Computed values

ordered Sr0.25Ca0.75Ag2 (space group Cm)
functional: SevenNet-l3i5 (machine-learned potential)
bulk modulus: 47 GPa

BiHgSrK (space group F-43m)
functional: PET-MAD-S 1.6 (machine-learned potential)
bulk modulus: 24 GPa

Al4InP3As2 (space group I-4m2)
functional: PET-MAD-S 1.6 (machine-learned potential)
bulk modulus: 72 GPa

atokite (SnPd3)
functional: DFT (PBEsol)
bulk modulus: 179 GPa

GaCuBe2Se4 (space group I-42m)
functional: PBEsol+D3(BJ)
bulk modulus: 82 GPa

ordered AlP0.25As0.75 (space group Pmm2)
functional: DFT (PBEsol)
bulk modulus: 76 GPa

Zn4STe3 (space group P3m1)
functional: PET-OMat-S (machine-learned potential)
bulk modulus: 46 GPa

ScNbRh4 (space group F-43m)
functional: optPBE-vdW
bulk modulus: 200 GPa

NbPdS2 (space group P-6m2)
functional: PET-OMat-S (machine-learned potential)
bulk modulus: 96 GPa

LiNaTe (space group P42/mmc)
functional: PET-MAD-S 1.6 (machine-learned potential)
bulk modulus: 24 GPa

Pd2YLaO5 (space group Pm)
functional: DFT (PBEsol)
bulk modulus: 147 GPa

In4AlSb5 (space group I-4)
functional: DFT (PBEsol)
bulk modulus: 44 GPa

AlTaTi (space group P63/mmc)
functional: PET-MAD-S 1.6 (machine-learned potential)
bulk modulus: 138 GPa

In6PSb5 (space group C222)
functional: PET-MAD-S 1.6 (machine-learned potential)
bulk modulus: 46 GPa

GaBP2 (space group Cm)
functional: DFT (PBEsol)
bulk modulus: 115 GPa

Hf4N4AtBr3 (space group Fmm2)
functional: rVV10
bulk modulus: 44 GPa